Simulation summary

(110) CuCl surface, ligand transfer Cl* + SiI(CH3)3 → I* + SiCl(CH3)3, which hands I to a top Cu atom (originally bonded to 3 Cl), 1.60 nm² supercell by r2SCAN+rVV10 (remark: the whole slab distorted, so it may not be the real surface) → TS Bader partial charge on the reacting Cu atom 0.55 e, TS Bader partial charge on the reacting Cl atom -0.64 e, TS Bader partial charge on the reacting Si atom 2.69 e, TS Bader partial charge on the reacting I atom -0.38 e